Q: What does optB88-vdW give for RhCo2Ni2Al5 (space group P4/mmm)?
A: The volume per atom is 12.1 A^3/atom.

Q: What does SevenNet-l3i5 (machine-learned potential) give for Ba2SrScO6 (space group Fm-3m) (at 6 GPa)?
A: The volume per atom is 16.3 A^3/atom.